First-principles data

Compound & Symmetry & Functional & Density [g/cm³] & Energy above competing phases [meV/atom] & Cohesive energy [eV/atom] & States at Fermi level [per eV per atom] & experimental value \\
\hline
Ni2MnGa & #123 & DFT-r2SCAN & 8.34 & 26 & 4.21 & 0.31 & Ni2MnGa (L2_1, Fm-3m): density 8.22 g/cm³ (single crystal, X-ray density from cell with a = 5.805 A, X-ray diffraction) \\